Simulation summary

monoclinic ZrO2 (P21/c), interstitial Cu, in the lowest form on its migration path by GGA-PBEsol (remark: not checked against measurements) -> relaxation volume of the defect with charge +1, electron chemical potential at the VBM 5.3 Å³, V_rel (q = +1, EF = CBM) 6.2 Å³
sphalerite (zinc sulfide), H_i center, at the lowest point of the migration energy curve by GGA-PBEsol (remark: not checked against measurements) -> relaxation volume of the defect with charge +1, electron chemical potential at the VBM 13.4 Å³, V_rel (q = +1, EF = CBM) 22.2 Å³